Simulation summary

We ran DFT-PBEsol on the (11-20) surface of CoNiCu (P3m1) (4.9 Å film) and found that its density of electronic states g(E) within roughly 0.2 eV on either side of the Fermi level is 1.161 states/eV per atom, its spin polarization around the Fermi energy is -69.96 % and its largest atomic spin magnetic moment is 1.851 Bohr magnetons.
When Sn<sub>5</sub>Sb (Cm) is calculated with rev-vdW-DF2, the density of electronic states g(E) within roughly 0.2 eV on either side of the Fermi level is 0.506 states/eV per atom.
When a 2D slab of W<sub>2</sub>SeTe<sub>3</sub> (Pm) (3-layer-thick film) is calculated with DFT (r2SCAN), the density of electronic states g(E) within roughly 0.2 eV on either side of the Fermi level is 0.149 states/eV per atom.
We ran DFT (r2SCAN) on the Ta<sub>2</sub>NbO<sub>6</sub> (10-10) surface (P-3m1) (12.6 Å thick film) and found that its density of electronic states g(E) within roughly 0.2 eV on either side of the Fermi level is 0.274 states/eV per atom.